First-principles data

the reaction TaCp(CO)3* → Ta(CO)3* + (Cp)* on N-terminated ε-TaN(10-11) was studied in rev-vdW-DF2, where its transition-state Ta–C bond length for the bond being broken equals 3.01 Å, its absolute value of the transition-state imaginary frequency, frozen slab equals 47 1/cm, its transition-state net Bader charge of the adsorbate equals -1.70 e and its ZPE(TS) − ZPE(reactant state) equals -0.04 eV.